Relaxed structures from a DFT study of Zn on Hf's site near the interface of amorphous HfO2 on amorphous InGa3Zn2O8

They can include metastable forms and reference structures, such as a clean host or a free molecule. Learned potentials proposed many of the starting structures, and made any amorphous part.

A periodic cell (Ga30Hf39In10O160Zn21, charge +3, net moment 1 μB), relaxed in r2SCAN:
260
Lattice="11 0 0 0 11 0 0 0 25.96" pbc="T T T"
O 6.272 8.357 0.026
Ga 1.007 4.867 0.177
O 0.564 1.298 0.333
Ga 1.805 9.524 0.502
O 0.749 8.024 0.683
O 3.671 9.793 0.687
O 4.582 5.115 0.812
Zn 4.854 2.394 1.026
In 9.668 2.476 0.972
O 10.383 5.879 0.975
O 4.398 6.414 0.968
O 7.584 9.896 1.351
Zn 7.237 0.855 1.677
O 1.951 5.493 1.732
Zn 7.076 7.856 1.712
O 7.142 5.769 1.81
In 9.733 9.867 1.797
O 3.239 1.934 2.023
O 0.978 10.396 1.953
Ga 1.368 1.296 2.056
O 6.396 2.579 2.224
Ga 0.648 6.814 2.193
O 0.66 3.027 2.326
O 9.021 7.785 2.273
Ga 4.464 9.713 2.328
O 9.272 0.918 2.481
Ga 8.981 5.716 2.479
O 9.129 3.816 2.595
Zn 2.579 3.759 2.71
O 5.708 0.058 2.909
Zn 6.001 4.426 2.858
In 3.452 6.653 2.981
O 1.856 7.99 3.016
O 5.14 8.068 3.018
O 4.172 4.722 3.554
O 10.697 5.923 3.561
Zn 4.053 1.103 3.683
O 3.335 10.258 3.654
Zn 7.997 2.782 3.788
Ga 0.013 4.061 3.769
Ga 1.5 9.727 3.763
O 10.332 9.656 3.924
O 1.191 0.799 4.065
O 8.244 6.104 4.28
Ga 6.766 10.741 4.384
In 10.121 0.758 4.535
In 9.221 7.931 4.468
O 1.729 3.977 4.606
O 7.262 9.004 4.619
O 6.612 3.723 4.811
Ga 5.699 8.044 4.799
O 8.026 1.025 4.938
O 10.07 2.987 4.991
O 3.063 6.567 5.083
O 3.745 2.138 5.217
Ga 3.226 4.74 5.334
Ga 7.259 5.269 5.531
O 5.864 6.461 5.635
O 1.553 9.221 5.577
O 5.859 0.208 5.915
In 1.957 1.372 5.975
Zn 5.208 2.973 6.1
Ga 2.681 7.944 6.168
O 4.534 8.64 6.264
O 9.72 7.917 6.478
O 10.835 0.344 6.552
Zn 0.017 9.318 6.739
Ga 7.441 1.033 6.789
Ga 10.425 3.409 6.767
O 4.133 4.471 6.916
Ga 4.707 10.344 7.048
O 7.908 5.175 7.249
O 3.012 0.021 7.318
O 1.073 2.726 7.279
O 10.506 5.154 7.284
Zn 5.569 7.096 7.398
O 6.347 2.327 7.511
O 9.105 2.305 7.572
Ga 9.108 6.609 7.622
O 8.332 10.712 7.748
O 1.971 7.467 7.786
Ga 9.935 0.619 8.212
O 7.346 7.607 8.19
Zn 0.889 5.873 8.314
O 5.766 10.42 8.542
In 7.712 3.587 8.676
O 0.374 9.844 8.665
Ga 7.428 9.384 8.804
Ga 4.176 4.616 8.852
O 4.517 6.627 8.912
Ga 2.193 10.343 8.851
Zn 1.729 2.629 9.018
Zn 5.435 1.544 9.145
O 3.767 2.798 9.16
O 10.175 6.891 9.224
Ga 2.828 7.379 9.478
O 3.458 9.18 9.536
O 6.011 4.599 9.594
O 2.352 5.432 9.597
O 1.941 0.763 9.945
O 9.897 1 10.038
O 7.152 2.008 10.046
Ga 10.716 8.695 10.017
O 8.928 9.315 10.066
In 6.32 6.629 10.171
O 8.838 4.161 10.441
O 6.415 8.832 10.443
O 1.333 7.838 10.609
Ga 4.86 9.882 10.614
Ga 9.546 5.864 10.7
O 4.843 0.697 10.768
O 1.144 3.115 10.766
Ga 8.292 0.912 11.005
Zn 0.487 0.435 11.136
In 3.292 1.989 11.218
O 8.134 6.874 11.194
Ga 1.838 4.784 11.431
Zn 7.18 3.458 11.526
O 3.567 4.043 11.634
Ga 7.963 8.822 11.633
O 10.967 5.299 11.684
O 5.056 6.726 11.85
O 0.041 9.594 11.84
In 10.253 3.13 12.021
O 7.73 10.64 12.214
O 4.564 9.428 12.378
O 8.303 2.091 12.481
Ga 4.715 5.088 12.529
Ga 1.115 8.04 12.498
O 10.959 1.285 12.803
O 2.1 6.316 12.815
O 2.791 0.916 12.918
O 6.236 4.17 12.948
Zn 5.672 8.056 13.152
O 1.295 3.707 13.321
O 7.584 8.167 13.329
O 10.569 7.392 13.391
Zn 10.346 10.427 13.459
Zn 3.447 10.218 13.637
O 9.709 4.178 13.808
Hf 0.251 5.502 13.874
O 2.111 8.633 14.024
Hf 7.403 0.821 14.101
Hf 1.539 1.92 14.117
O 4.296 5.259 14.364
Zn 8.975 7.466 14.582
O 5.717 2.037 14.69
Hf 3.166 6.931 14.708
O 8.907 10.666 14.741
O 4.919 7.967 14.922
Hf 5.751 4.032 15.027
O 0.528 10.822 15.035
O 6.111 10.617 15.246
O 8.449 2.13 15.34
O 1.657 5.673 15.366
O 3.006 2.432 15.491
O 3.296 10.577 15.522
O 7.341 5.076 15.575
O 10.071 5.951 15.605
O 0.366 2.215 15.761
Hf 9.139 4.082 15.811
Hf 9.926 0.849 16.121
Hf 4.584 1.003 16.105
O 7.952 7.914 16.137
Hf 1.547 9.478 16.15
Hf 6.158 8.879 16.424
O 2.689 7.697 16.579
O 10.976 8.121 16.686
O 5.405 3.943 16.998
O 10.956 4.138 17.061
Hf 0.686 6.222 17.087
Hf 1.822 3.01 17.157
O 5.463 7.19 17.502
O 10.125 10.395 17.52
O 5.944 1.197 17.603
O 8.431 4.277 17.71
Hf 6.858 5.652 17.771
Hf 9.136 8.508 17.752
O 9.505 1.839 17.9
O 3.493 1.875 17.882
O 4.938 9.714 17.926
O 7.486 9.708 17.893
O 2.132 10.125 17.876
O 2.186 4.846 18.018
Hf 3.672 8.095 18.414
O 1.032 1.822 18.58
O 8.232 6.862 18.674
Hf 5.289 2.853 18.766
Hf 10.044 3.659 18.898
O 10.741 5.779 18.902
O 1.644 7.516 18.961
Hf 6.396 10.932 19.213
Hf 10.047 0.427 19.279
Hf 2.649 0.51 19.312
O 6.048 4.807 19.378
O 10.129 8.448 19.558
O 3.852 6.518 19.692
O 6.902 2.097 19.805
Hf 1.78 5.634 19.929
O 4.618 0.909 19.998
O 3.221 9.42 20.067
O 8.337 10.8 20.132
O 0.763 10.795 20.169
O 0.708 3.931 20.325
O 8.83 4.528 20.257
O 4.173 3.428 20.361
Hf 9.473 6.497 20.448
O 9.815 2.103 20.505
Hf 0.977 8.777 20.498
O 6.135 9.719 20.942
O 2.353 1.609 21.145
Hf 4.789 5.303 21.099
Hf 7.676 3.197 21.3
O 0.427 6.805 21.269
O 8.057 7.663 21.338
Hf 0.555 2.329 21.531
O 2.682 5.593 21.744
Hf 4.378 8.97 21.82
Hf 8.091 9.611 21.815
Hf 4.24 1.948 21.923
O 10.223 9.545 21.94
O 6.67 4.841 21.964
O 5.343 7.116 22.043
O 2.287 8.446 22.144
O 6.265 2.034 22.535
O 9.178 5.691 22.474
O 4.176 10.906 22.506
O 4.278 3.897 22.765
O 8.678 2.86 23.042
Hf 7.285 6.598 22.96
O 0.493 3.505 23.141
Hf 1.681 6.776 23.079
O 0.36 0.98 23.215
O 8.561 10.793 23.525
O 7.29 8.617 23.566
Hf 10.637 10.184 23.751
O 0.249 8.205 23.903
O 4.337 8.908 23.91
O 3.195 1.68 24.029
Hf 9.689 4.412 23.956
Hf 7.144 2.13 24.414
O 3.202 6.34 24.387
O 0.398 5.814 24.54
O 5.892 5.827 24.516
Hf 3.878 10.761 24.489
Hf 1.298 2.166 24.635
Hf 4.166 4.502 24.577
O 8.572 6.329 24.791
O 1.782 10.341 24.82
O 5.887 0.268 24.952
Zn 4.835 7.438 24.955
Hf 7.449 9.933 25.159
O 5.501 3.044 25.321
O 8.195 3.711 25.335
O 2.421 3.81 25.45
Hf 10.226 7.364 25.391
O 10.791 3.535 25.552
O 9.581 9.403 25.572
O 8.19 1.099 25.889
Zn 7.195 5.277 25.895

A periodic cell (Ga30Hf39In10O160Zn21, charge +4), relaxed in r2SCAN:
260
Lattice="11 0 0 0 11 0 0 0 25.96" pbc="T T T"
O 6.24 8.369 0.069
Ga 0.994 4.859 0.181
O 0.573 1.297 0.33
Ga 1.805 9.514 0.513
O 0.737 8.021 0.679
O 3.673 9.788 0.676
O 4.747 5.085 0.767
O 4.441 6.412 0.933
Zn 4.852 2.416 1.028
In 9.665 2.475 0.991
O 10.386 5.876 0.973
O 7.596 9.902 1.347
Zn 7.24 0.852 1.687
O 1.962 5.487 1.713
Zn 7.087 7.88 1.736
O 7.184 5.803 1.798
In 9.746 9.87 1.801
O 0.98 10.398 1.95
O 3.241 1.939 2.016
Ga 1.373 1.3 2.061
O 6.411 2.585 2.202
Ga 0.674 6.816 2.193
O 0.662 3.034 2.318
O 9.029 7.799 2.272
Ga 4.481 9.717 2.317
O 9.274 0.916 2.482
Ga 9.002 5.723 2.482
O 9.131 3.821 2.599
Zn 2.59 3.764 2.704
Zn 6.012 4.446 2.798
O 5.726 0.065 2.904
In 3.496 6.652 2.917
O 1.9 8.002 2.975
O 5.163 8.082 3.012
O 4.189 4.725 3.524
O 10.718 5.929 3.553
O 3.348 10.27 3.635
Zn 4.061 1.11 3.677
Zn 8.006 2.797 3.806
Ga 0.03 4.066 3.772
Ga 1.518 9.727 3.755
O 10.342 9.658 3.923
O 1.199 0.804 4.059
O 8.264 6.109 4.28
Ga 6.772 10.749 4.394
In 10.128 0.757 4.54
In 9.221 7.944 4.477
O 1.75 3.986 4.594
O 7.265 9.01 4.615
O 6.613 3.731 4.804
Ga 5.696 8.054 4.801
O 8.034 1.032 4.943
O 10.083 2.99 4.989
O 3.095 6.586 5.038
O 3.756 2.138 5.212
Ga 3.251 4.764 5.311
Ga 7.262 5.275 5.523
O 5.874 6.471 5.633
O 1.564 9.215 5.562
O 5.868 0.214 5.925
In 1.966 1.382 5.972
Zn 5.216 2.979 6.092
Ga 2.696 7.939 6.149
O 4.541 8.649 6.266
O 9.729 7.924 6.482
O 10.843 0.344 6.551
Zn 0.036 9.317 6.736
Ga 7.453 1.042 6.798
Ga 10.423 3.409 6.768
O 4.139 4.479 6.904
Ga 4.71 10.351 7.055
O 7.903 5.184 7.247
O 3.014 0.029 7.319
O 1.072 2.727 7.28
O 10.5 5.154 7.285
Zn 5.585 7.103 7.4
O 6.343 2.33 7.519
O 9.1 2.303 7.568
Ga 9.106 6.616 7.622
O 1.98 7.467 7.768
O 8.334 10.717 7.763
Ga 9.944 0.614 8.213
O 7.353 7.617 8.197
Zn 0.891 5.883 8.298
O 5.765 10.431 8.555
In 7.713 3.598 8.672
O 0.373 9.853 8.668
Ga 4.187 4.626 8.84
Ga 7.433 9.391 8.822
O 4.523 6.631 8.909
Ga 2.195 10.352 8.852
Zn 1.73 2.636 9.017
Zn 5.44 1.547 9.144
O 3.771 2.808 9.162
O 10.18 6.897 9.219
Ga 2.83 7.387 9.466
O 3.459 9.186 9.533
O 6.015 4.602 9.603
O 2.352 5.441 9.59
O 1.943 0.77 9.952
O 9.901 1.012 10.04
O 7.149 2.014 10.05
Ga 10.711 8.694 10.012
O 8.93 9.323 10.092
In 6.324 6.638 10.176
O 8.843 4.159 10.442
O 6.418 8.839 10.453
O 1.332 7.844 10.606
Ga 4.862 9.886 10.613
Ga 9.544 5.869 10.691
O 4.843 0.707 10.765
O 1.151 3.123 10.768
Ga 8.294 0.914 10.999
Zn 0.485 0.434 11.135
In 3.291 2.001 11.216
O 8.136 6.87 11.197
Ga 1.838 4.803 11.411
Zn 7.184 3.467 11.523
O 3.558 4.052 11.643
O 10.966 5.302 11.684
Ga 7.962 8.813 11.661
O 0.047 9.6 11.85
O 5.068 6.727 11.862
In 10.256 3.131 12.011
O 7.716 10.66 12.213
O 4.548 9.424 12.374
O 8.312 2.1 12.478
Ga 4.724 5.09 12.521
Ga 1.111 8.05 12.493
O 10.97 1.288 12.811
O 2.091 6.327 12.817
O 2.814 0.932 12.932
O 6.233 4.155 12.958
Zn 5.683 8.073 13.165
O 1.289 3.711 13.333
O 10.564 7.399 13.401
O 7.585 8.238 13.371
Zn 10.338 10.427 13.46
Zn 3.445 10.224 13.629
O 9.706 4.178 13.812
Hf 0.244 5.506 13.867
O 2.107 8.639 14.031
Hf 7.406 0.817 14.088
Hf 1.542 1.93 14.113
O 4.287 5.256 14.361
Zn 8.941 7.466 14.556
O 5.72 2.032 14.695
Hf 3.157 6.924 14.696
O 8.902 10.671 14.748
O 4.909 7.965 14.929
Hf 5.731 4.026 15.024
O 0.513 10.81 15.046
O 6.104 10.618 15.249
O 8.457 2.136 15.339
O 1.648 5.671 15.362
O 3.02 2.439 15.499
O 3.291 10.577 15.515
O 7.319 5.076 15.587
O 10.058 5.963 15.607
O 0.392 2.19 15.781
Hf 9.118 4.092 15.8
Hf 9.922 0.848 16.124
Hf 4.586 1 16.1
Hf 1.546 9.471 16.141
O 7.942 7.882 16.15
Hf 6.155 8.876 16.402
O 2.676 7.684 16.579
O 10.974 8.126 16.695
O 5.401 3.942 17.009
O 10.942 4.127 17.047
Hf 0.681 6.226 17.075
Hf 1.825 3.002 17.158
O 5.446 7.191 17.512
O 10.103 10.394 17.53
O 5.935 1.188 17.61
O 8.422 4.282 17.72
Hf 6.843 5.655 17.766
Hf 9.131 8.503 17.751
O 9.501 1.839 17.907
O 3.489 1.871 17.893
O 4.935 9.707 17.914
O 7.476 9.696 17.892
O 2.147 10.106 17.878
O 2.17 4.841 18.017
Hf 3.66 8.095 18.404
O 1.028 1.818 18.589
O 8.218 6.86 18.684
Hf 5.282 2.844 18.767
Hf 10.038 3.652 18.892
O 10.731 5.772 18.892
O 1.641 7.509 18.971
Hf 6.391 10.921 19.218
Hf 10.04 0.425 19.285
Hf 2.639 0.505 19.315
O 6.031 4.808 19.382
O 10.128 8.437 19.559
O 3.837 6.484 19.68
O 6.896 2.085 19.805
Hf 1.765 5.62 19.923
O 4.608 0.885 20.01
O 3.222 9.394 20.073
O 8.33 10.791 20.133
O 0.759 10.784 20.167
O 0.691 3.927 20.327
O 8.81 4.528 20.257
O 4.173 3.405 20.373
Hf 9.466 6.499 20.441
O 9.796 2.103 20.515
Hf 0.972 8.771 20.508
O 6.13 9.704 20.945
Hf 4.784 5.277 21.112
O 2.343 1.604 21.151
Hf 7.674 3.167 21.31
O 0.423 6.795 21.271
O 8.06 7.661 21.339
Hf 0.54 2.321 21.543
O 2.691 5.6 21.741
Hf 4.377 8.951 21.826
Hf 8.093 9.609 21.826
Hf 4.224 1.934 21.947
O 10.221 9.541 21.944
O 6.663 4.818 21.958
O 5.345 7.103 22.017
O 2.283 8.443 22.157
O 6.257 2.022 22.53
O 9.164 5.665 22.452
O 4.17 10.879 22.517
O 4.264 3.893 22.781
Hf 7.257 6.592 22.956
O 8.669 2.849 23.056
O 0.48 3.502 23.14
Hf 1.66 6.777 23.091
O 0.353 0.973 23.217
O 8.554 10.786 23.528
O 7.295 8.6 23.57
Hf 10.634 10.178 23.762
O 0.236 8.192 23.901
O 4.373 8.886 23.922
O 3.186 1.655 24.024
Hf 9.664 4.401 23.982
Hf 7.126 2.118 24.424
O 3.199 6.372 24.39
O 0.386 5.806 24.54
O 5.887 5.839 24.473
Hf 3.867 10.744 24.505
Hf 1.292 2.167 24.635
Hf 4.162 4.52 24.604
O 8.575 6.29 24.763
O 1.775 10.312 24.818
O 5.881 0.259 24.948
Zn 4.804 7.452 25.066
Hf 7.432 9.921 25.165
O 5.478 3.022 25.297
O 8.162 3.709 25.346
O 2.404 3.815 25.425
Hf 10.215 7.358 25.398
O 10.772 3.526 25.552
O 9.573 9.393 25.566
O 8.182 1.09 25.894
Zn 7.132 5.275 25.897

A periodic cell (Ga30Hf39In10O160Zn21, charge +1, net moment 1 μB), relaxed in r2SCAN:
260
Lattice="11 0 0 0 11 0 0 0 25.96" pbc="T T T"
O 6.259 8.401 0.083
Ga 1.005 4.865 0.162
O 0.574 1.293 0.353
Ga 1.777 9.534 0.486
O 0.781 8.003 0.669
O 3.633 9.797 0.674
O 4.602 5.089 0.821
Zn 4.849 2.382 1.042
In 9.692 2.494 1.01
O 10.386 5.875 0.974
O 4.382 6.384 0.988
O 7.694 9.979 1.448
Zn 7.259 0.899 1.655
O 1.946 5.488 1.727
Zn 7.111 7.899 1.708
O 7.157 5.782 1.823
In 9.75 9.928 1.839
O 3.23 1.927 2.041
O 0.953 10.383 1.962
Ga 1.363 1.292 2.085
O 6.394 2.578 2.243
Ga 0.645 6.816 2.192
O 0.646 3.028 2.311
O 9.075 7.793 2.286
Ga 4.427 9.7 2.309
Ga 8.987 5.74 2.493
O 9.292 1.019 2.574
O 9.133 3.843 2.626
Zn 2.572 3.756 2.681
O 5.659 0.058 2.813
Zn 6.025 4.431 2.85
In 3.435 6.627 3
O 1.846 7.986 3.039
O 5.087 8.066 3.035
O 4.179 4.697 3.539
O 10.716 5.919 3.566
O 3.308 10.276 3.643
Zn 4.078 1.101 3.712
Zn 8.029 2.732 3.815
Ga 10.99 4.053 3.756
Ga 1.486 9.728 3.787
O 10.335 9.695 3.97
O 1.175 0.808 4.079
Ga 6.769 10.726 4.24
O 8.27 6.138 4.292
In 9.232 7.963 4.48
In 10.096 0.779 4.623
O 1.713 3.921 4.581
O 7.248 9.001 4.609
O 6.656 3.742 4.786
Ga 5.694 8.029 4.785
O 7.978 0.925 5.02
O 10.062 3.008 5.028
O 3.012 6.47 5.088
O 3.76 2.249 5.189
Ga 3.244 4.629 5.314
Ga 7.302 5.274 5.531
O 5.889 6.451 5.626
O 1.544 9.188 5.592
O 5.642 0.168 5.66
In 1.965 1.463 5.949
Zn 5.298 2.976 6.075
Ga 2.631 7.859 6.147
O 4.486 8.567 6.237
O 9.711 7.989 6.494
O 10.912 0.427 6.607
Ga 7.127 0.645 6.845
Ga 10.516 3.516 6.77
Zn 0.026 9.377 6.78
O 4.199 4.462 6.895
Ga 4.607 10.292 6.92
O 1.205 2.889 7.242
O 7.973 5.17 7.237
O 10.59 5.284 7.19
O 2.994 0.062 7.294
O 6.426 2.245 7.448
Zn 5.594 7.094 7.384
Ga 9.156 6.627 7.609
O 8.455 10.692 7.744
O 9.344 2.492 7.76
O 1.991 7.464 7.804
O 5.987 10.494 8.137
Ga 9.929 0.759 8.216
O 7.379 7.594 8.178
Zn 0.913 5.89 8.362
In 7.748 3.557 8.647
O 0.426 9.818 8.688
Ga 4.201 4.622 8.816
Ga 7.508 9.361 8.799
Ga 2.22 10.357 8.848
O 4.536 6.627 8.891
Zn 1.728 2.657 9.014
Zn 5.43 1.596 9.096
O 3.77 2.822 9.153
O 10.207 6.894 9.238
O 6.037 4.59 9.524
Ga 2.866 7.396 9.477
O 3.542 9.202 9.459
O 2.378 5.443 9.619
O 1.934 0.782 9.931
O 7.145 2.018 10.038
Ga 10.743 8.702 10.037
O 9.886 0.974 10.077
In 6.331 6.621 10.148
O 8.944 9.295 10.116
O 6.397 8.895 10.361
O 8.842 4.165 10.462
O 4.806 0.634 10.617
O 1.397 7.875 10.62
Ga 9.539 5.873 10.707
Ga 4.817 9.837 10.739
O 1.118 3.127 10.753
Ga 8.266 0.914 11.008
Zn 0.492 0.443 11.139
In 3.326 1.965 11.187
O 8.117 6.871 11.161
Ga 1.843 4.774 11.441
Zn 7.209 3.47 11.521
O 3.561 4.007 11.656
O 10.975 5.321 11.684
Ga 7.922 8.813 11.663
O 5.083 6.694 11.823
O 0.079 9.601 11.852
In 10.252 3.124 12.01
O 7.634 10.666 12.197
O 4.5 9.332 12.425
O 8.319 2.089 12.484
Ga 4.725 5.075 12.505
Ga 1.141 8.039 12.509
O 10.987 1.287 12.819
O 2.112 6.319 12.823
O 2.828 0.929 12.909
O 6.227 4.131 12.943
Zn 5.7 8.011 13.215
O 1.303 3.722 13.311
O 10.581 7.402 13.39
O 7.594 8.236 13.359
Zn 10.369 10.412 13.468
Zn 3.451 10.211 13.671
O 9.715 4.178 13.8
Hf 0.242 5.516 13.87
Hf 7.405 0.799 14.094
Hf 1.573 1.943 14.098
O 2.1 8.622 14.064
O 4.297 5.254 14.346
Zn 8.918 7.462 14.541
O 5.725 2.02 14.686
Hf 3.166 6.92 14.717
O 8.92 10.673 14.733
Hf 5.731 4.014 15.019
O 4.905 7.946 14.97
O 0.522 10.792 15.048
O 8.464 2.13 15.336
O 6.114 10.612 15.264
O 1.65 5.661 15.366
O 3.036 2.455 15.484
O 3.289 10.589 15.544
O 7.319 5.066 15.562
O 10.059 5.955 15.597
O 0.407 2.188 15.754
Hf 9.122 4.089 15.799
Hf 9.938 0.849 16.117
Hf 4.596 0.998 16.114
O 7.934 7.877 16.161
Hf 1.54 9.459 16.159
Hf 6.155 8.867 16.435
O 2.677 7.675 16.597
O 10.971 8.112 16.701
O 5.393 3.925 16.991
O 10.944 4.122 17.047
Hf 0.672 6.209 17.085
Hf 1.826 3.003 17.152
O 5.453 7.191 17.533
O 10.107 10.389 17.518
O 5.95 1.194 17.613
O 8.421 4.275 17.702
Hf 6.847 5.655 17.768
Hf 9.125 8.494 17.753
O 9.504 1.831 17.9
O 3.492 1.865 17.878
O 4.931 9.715 17.935
O 7.481 9.699 17.906
O 2.127 10.107 17.886
O 2.17 4.841 18.018
Hf 3.658 8.098 18.426
O 1.038 1.816 18.572
O 8.217 6.851 18.686
Hf 5.284 2.847 18.772
Hf 10.036 3.652 18.893
O 10.723 5.772 18.896
O 1.628 7.517 18.974
Hf 6.385 10.924 19.226
Hf 10.025 0.414 19.284
Hf 2.642 0.504 19.315
O 6.027 4.807 19.363
O 10.109 8.442 19.56
O 3.829 6.508 19.689
O 6.895 2.101 19.814
Hf 1.76 5.635 19.933
O 4.611 0.909 19.997
O 3.21 9.426 20.075
O 8.32 10.799 20.148
O 0.746 10.79 20.166
O 0.695 3.923 20.32
O 8.822 4.517 20.253
O 4.163 3.423 20.365
O 9.813 2.095 20.499
Hf 9.448 6.489 20.457
Hf 0.953 8.771 20.508
O 6.12 9.714 20.95
O 2.342 1.601 21.146
Hf 4.771 5.3 21.101
Hf 7.663 3.2 21.313
O 0.4 6.792 21.268
O 8.046 7.661 21.349
Hf 0.544 2.325 21.538
O 2.662 5.584 21.741
Hf 4.355 8.969 21.837
Hf 8.065 9.605 21.843
Hf 4.23 1.95 21.938
O 6.653 4.84 21.944
O 10.204 9.539 21.942
O 5.324 7.114 22.032
O 2.263 8.434 22.132
O 6.257 2.035 22.542
O 9.144 5.675 22.477
O 4.19 10.916 22.506
O 4.265 3.898 22.774
O 8.679 2.848 23.04
Hf 7.252 6.6 22.978
O 0.49 3.499 23.143
Hf 1.675 6.764 23.095
O 0.332 0.979 23.215
O 8.547 10.773 23.546
O 7.26 8.614 23.578
Hf 10.609 10.181 23.756
O 0.241 8.203 23.908
O 4.27 8.898 23.9
O 3.178 1.667 24.013
Hf 9.671 4.415 23.961
Hf 7.144 2.134 24.429
O 3.156 6.31 24.392
O 0.37 5.805 24.532
O 5.88 5.814 24.495
Hf 3.881 10.748 24.491
Hf 1.292 2.148 24.641
Hf 4.167 4.524 24.586
O 8.564 6.358 24.795
O 1.757 10.364 24.812
O 5.891 0.253 24.982
Zn 4.86 7.478 25.014
Hf 7.429 9.894 25.234
O 5.481 3.019 25.329
O 8.158 3.755 25.302
Hf 10.221 7.372 25.404
O 10.777 3.527 25.55
O 2.413 3.79 25.459
O 9.583 9.395 25.581
O 8.23 1.155 25.891
Zn 7.176 5.323 25.899
